We ran PBE+D3(BJ) on a neutral selenium-on-molybdenum antisite (Se_{Mo}) in trigonal MoS₂Se₂Ta (space group P3m1) (cell size N_atoms = 24) and found that its mean outward shift of the defect site's first shell of neighbours is 0.109 Å and its largest shift of a host atom is 0.198 Å.
We ran r²SCAN on Sb substituting for Rh in RhO2 (space group P42/mnm) (1 in 8) and found that its lattice constant a is 4.521 Å, its lattice constant c is 3.103 Å, its mean distance from the doped site to its 6 nearest neighbours is 1.977 Å and its change in volume per atom is 1.800 %.
When orthorhombic O₆PbSnTiZr (space group Imm2) is calculated with r²SCAN (remark: doubtful), the electron effective mass is 0.98 electron masses.
We ran PET-OMAD-S (machine-learned potential) on VMoN2 (space group P-6m2) and found that its formation energy is -0.85 eV per atom.
We ran PBE+D3(BJ) on Cu3Cd3P4 (space group P-43m) and found that its calculated band gap is 0.00 eV.
We ran PBEsol on yttrium on the lanthanum site (Y_{La}) in orthorhombic AuLa (space group Cmcm) (-0.5% equibiaxial strain parallel to (001), Y doping level 8.33%) and found that its lattice constant a is 3.912 Å, its lattice constant b is 11.31 Å, its lattice constant c is 4.750 Å, its mean distance from the doped site to its 7 nearest neighbours is 3.086 Å and its change in volume per atom is -0.880 %.
When gold on the palladium site (Au_{Pd}) (8-fold site) in hexagonal CaPd₅ (space group P6/mmm) (1 out of 30) is calculated with PBEsol, the lattice constant a is 5.257 Å, the lattice constant c is 4.404 Å, the mean distance from the doped site to its 8 nearest neighbours is 2.686 Å and the change in volume per atom is 0.509 %.
We ran PBE+D3(BJ) on the (100) matlockite-type BaFI surface (6.9 Å thick) and found that its electron affinity is 1.59 eV.
We ran r²SCAN on orthorhombic PdPtSi (space group Amm2) and found that its calculated band gap is 0.00 eV.
When the (010) monoclinic S₄TiZr surface (space group P2₁/m) (5.5 Å thick) is calculated with PBE (remark: doubtful: it includes the strain energy of another functional's geometry), the surface energy is 0.63 J/m².
When a neutral gallium monovacancy (V_{Ga}) in rhombohedral AlGaO₃ (space group R32) (cell size N_atoms = 40) is calculated with PBE, the net spin moment of the cell is 3 μB and the largest spin moment on one atom is 0.406 μB.
We ran PBE+D3(BJ) on the (0001) hexagonal La₂O₃ surface (18.5 Å thick) and found that its electron affinity is 1.59 eV. When La2O3 (P-3m1) is measured, the electron affinity is 1.9 eV.